Computed values

[PET-OMat-S (machine-learned potential)] cubic RuTe2, under biaxial strain of +3% in the (001) plane, other dimensions fixed: lowest optical phonon at the zone centre (negative if imaginary) = 86.23 cm⁻¹
[PET-OMat-S (machine-learned potential)] intermetallic Cu5AuSn2 in Amm2: lowest optical phonon at the zone centre (negative if imaginary) = 60.94 cm⁻¹
[DFT-PBEsol] NbSeTe, freestanding sheet: lowest optical phonon at the zone centre (negative if imaginary) = 105.8 cm⁻¹
[SevenNet-0+D3(BJ) (machine-learned potential)] ordered Ga0.8Al0.2P in R3m: lowest optical phonon at the zone centre (negative if imaginary) = 46.19 cm⁻¹
[DFT-PBEsol] defect chalcopyrite CdAl2Se4 in I-4, under biaxial strain of +0.8% in the (001) plane: lowest optical phonon at the zone centre (negative if imaginary) = 64.37 cm⁻¹, mean electronic relative permittivity = 6.458, long-wavelength refractive index (mean over directions) = 2.541, birefringence (extraordinary less ordinary index) = -0.031
[DFT-PBEsol] anti-CdCl2-type Cs2O, under biaxial strain of +2% in the (0001) plane, other dimensions fixed: lowest optical phonon at the zone centre (negative if imaginary) = 50.93 cm⁻¹, mean electronic relative permittivity = 4.556, long-wavelength refractive index (mean over directions) = 2.135
[PET-OMat-S (machine-learned potential)] cubic SrZrO3 in Pm-3m: lowest optical phonon at the zone centre (negative if imaginary) = -70.08 cm⁻¹
[DFT (LDA)] zinc-blende ZnO, under biaxial strain of -4.5% in the (110) plane: lowest optical phonon at the zone centre (negative if imaginary) = 426.9 cm⁻¹